{"compound": "(0001) surface of α-quartz (SiO2) with 9.7 geminal silanol groups per nm²", "system": "O atom (bonded to Mo) of intact adsorbed MoOCl4, coverage 0.70 per nm²", "method": "r²SCAN on r²SCAN+rVV10 geometries", "ground-state q_Bader(O) [e]": -0.64}
{"compound": "OH-terminated amorphous Al2O3 (7.2 OH nm⁻²)", "system": "surface O atom (bonded to H and Al, and to Si of the adsorbate; 0.2 Å below the adsorbate-free surface's top heavy atom) beside intact adsorbed SiF2, coverage 0.90 per nm²", "method": "r²SCAN on r²SCAN+rVV10 geometries", "remark": "one small patch, and a learned potential made the glass; the surface is metastable, as it has a lower form; a bond of the surface opens", "ground-state q_Bader(O) [e]": -1.49, "final-state Bader charge of O, including the core-hole charge [e]": -0.92}
{"compound": "monoclinic HfO2", "space_group": "P21/c", "system": "(N_i + H_i) complex, charge 0, atom: O with 1 N at 1.49 Å and 3 Hf at 2.18 to 2.21 Å, 1.5 Å from the defect", "method": "r²SCAN", "O Bader charge q (ground state) [e]": -0.88, "change in O Bader charge relative to the perfect crystal [e]": 0.41}